AuGe8La4Pt3 in Cm, No. 8
functional: r²SCAN
mixing energy relative to LaPtGe2 and LaAuGe2 in the Cmcm structure: -3.134 meV per atom